Calculations on the (11-20) face of InCdAsS in R3m (8.5 Å slab) with HSE06 hybrid DFT yield a conduction band minimum below the vacuum level of 3.86 eV.
Calculations on the (100) surface of Ag2ClBr in Fmm2 (16.8 Å film) with N12-SX yield a conduction band minimum below the vacuum level of 3.98 eV.